Computed values

According to DFT-r2SCAN, trigonal Li2MgNi3H9 (space group No. 164) (-1.5% (0001) biaxial strain) has a strain normal to the (0001) plane of 1.343 %. According to DFT-r2SCAN, Hf3C2Sb (space group P63/mmc) (-0.75% biaxial strain in the (0001) plane) has a strain normal to the (0001) plane of 0.505 %. At the HSE06+D3 level, trigonal Sc2CI2 (space group No. 164) (-1% (0001) biaxial strain) shows a strain normal to the (0001) plane of 0.299 %. According to DFT-r2SCAN, alpha-NiS (space group P63/mmc) (-2.25% biaxial strain in the (0001) plane) has a strain normal to the (0001) plane of 2.342 %. At the HSE06+D3 level, trigonal Zr3PtS6Se2 (space group No. 156) (-1.5% (0001) biaxial strain) shows a strain normal to the (0001) plane of 0.938 %. At the DFT-r2SCAN level, rhombohedral cadmium metastannate (CdSnO3) (space group No. 167) (-2% (0001) biaxial strain) shows a strain normal to the (0001) plane of 2.091 %. At the r²SCAN+D3(BJ) level, hexagonal Ga2TeSe (space group No. 186) (+0.8% (0001) biaxial strain) shows a strain normal to the (0001) plane of -0.410 %. According to DFT-PBEsol, hexagonal NiCo6Ge (space group No. 187) (-1.5% (0001) biaxial strain) has a strain normal to the (0001) plane of 1.024 %. At the DFT-r2SCAN level, rhombohedral Ti3Te4 (space group No. 148) (-1% (0001) biaxial strain) shows a strain normal to the (0001) plane of 1.171 %. According to DFT-r2SCAN, trigonal Hg3Zn3SSe5 (space group No. 156) (+1.2% (0001) biaxial strain) has a strain normal to the (0001) plane of -0.910 %. According to r²SCAN+D3(BJ), trigonal Sn2S3Se (space group No. 156) (+3% (0001) biaxial strain) has a strain normal to the (0001) plane of -2.423 %. At the DFT-HSE06 level, ZnInAsSe (space group R3m) (+3% biaxial strain in the (0001) plane) shows a strain normal to the (0001) plane of -1.742 %. At the r²SCAN+rVV10 level, MnN2Se2 (space group P-3m1) (+1.5% biaxial strain in the (0001) plane) shows a strain normal to the (0001) plane of -0.636 %. According to DFT-r2SCAN, Pd3Cu2In2 (space group R-3m) (+0.5% biaxial strain in the (0001) plane) has a strain normal to the (0001) plane of -0.241 %. At the rev-vdW-DF2 level, trigonal SnPtS4 (space group No. 156) (-3% (0001) biaxial strain) shows a strain normal to the (0001) plane of 3.401 %. At the DFT-PBEsol level, trigonal Rb2LiCrI6 (space group No. 164) (-0.75% (0001) biaxial strain) shows a strain normal to the (0001) plane of 0.185 %.